{"formula": "CaY2S3O", "sg": "Cm", "xc": "r²SCAN+D3(BJ)-ATM", "electron effective mass [electron masses]": 0.92}
{"formula": "RbTlO2", "sg": "R-3m", "xc": "PBEsol", "electron effective mass [electron masses]": 0.27}
{"formula": "Cs2TlInCl4", "sg": "P2/m", "xc": "PBEsol", "electron effective mass [electron masses]": 0.47}
{"formula": "MgCdZn4Se2Te4", "sg": "C222", "xc": "LDA", "electron effective mass [electron masses]": 0.09}